We ran r²SCAN+rVV10 with HSE06 band edges on a Mo (110)/Zr-terminated orthorhombic perovskite-type SrZrO3 (101) stack and found that its electron barrier is 1.56 eV. When a TiN (001)/wolframite-type InTaO4 (−111) stack is calculated with r²SCAN+rVV10 with HSE06 band edges, the electron barrier is 1.68 eV. We ran r²SCAN+rVV10 with HSE06 band edges on C2/m Ni3Sn4(100) on Pmn21 Cu2HgSiSe4(010) (remark: this method failed a lab check: a barrier's change between two metals on one substrate) and found that its electron barrier is 0.23 eV and its hole barrier is 0.81 eV. When monoclinic HfZrO4 (102) [ferroelectric hafnia (210)] with a Ti2AlN (0001) overlayer is calculated with r²SCAN+rVV10 with HSE06 band edges (remark: this method failed a lab check: a barrier's change between two metals on one substrate), the electron barrier is 1.31 eV and the hole barrier is 4.41 eV. We ran r²SCAN+rVV10 with HSE06 band edges on ScTaO4 (110) with a Mo2GaC (0001) overlayer (remark: this method failed a lab check: a barrier's change between two metals on one substrate) and found that its electron barrier is 1.79 eV and its hole barrier is 4.00 eV. We ran r²SCAN+rVV10 with HSE06 band edges on Fe2O3 (0001) with a MoSi2 (110) overlayer (remark: this method failed a lab check: a barrier's change between two metals on one substrate) and found that its electron barrier is 1.08 eV and its hole barrier is 2.36 eV. We ran r²SCAN+rVV10 with HSE06 band edges on BaH2 (001) with a hexagonal NbN (10-10) overlayer (remark: this method failed a lab check: a barrier's change between two metals on one substrate) and found that its electron barrier is 2.70 eV and its hole barrier is 1.18 eV. When TaB/InAlP2 (001) is calculated with r²SCAN with HSE06 band edges (remark: this method failed its lab check), the electron barrier is 1.24 eV and the hole barrier is 1.00 eV. We ran DFT-HSE06 on ScSi(010)/Si(001) interface with C substituted for Si (1.69×10¹⁴ atoms/cm²) (remark: another sort of site lies lower; the Fermi level reaches a band edge; a lone dopant may differ; an idealized interface; the same calculation in r2SCAN failed its lab check) and found that its electron barrier is 0.31 eV and its hole barrier is 0.84 eV. We ran r²SCAN+rVV10 with HSE06 band edges on an Y (0001) contact to single-layer SnO (remark: this method failed a lab check: a barrier's change between two contacts, against spectra) and found that its electron barrier is 1.536 eV and its hole barrier is 2.452 eV. We ran r²SCAN with HSE06 band edges on NiSi/Si (110), with Ir segregation (remark: this method failed its lab check) and found that its electron barrier is 0.57 eV and its hole barrier is 0.55 eV. When Na(110) on HfO2(210) (polar orthorhombic hafnia structure) is calculated with r²SCAN+rVV10 with HSE06 band edges, the electron barrier is 1.43 eV.